Calculations on TiPtSi [P-62m, #189] with r²SCAN (remark: without LO-TO splitting) yield an ω_max(Γ) of 412 cm^-1.

Calculations on In3AlP3As [Cm, #8] with r²SCAN (remark: without LO-TO splitting) yield an ω_max(Γ) of 412 cm^-1.

Calculations on MgZn3Se3Te [P3m1, #156] (biaxial ε∥ = +1%, (11-20) plane) with PET-OMAD-S (machine-learned potential) (remark: without LO-TO splitting) yield an ω_max(Γ) of 293 cm^-1.

Calculations on MgZnSn2As4 [I-4, #82] (biaxial ε∥ = +2%, (100) plane) with r²SCAN (remark: without LO-TO splitting) yield an ω_max(Γ) of 299 cm^-1.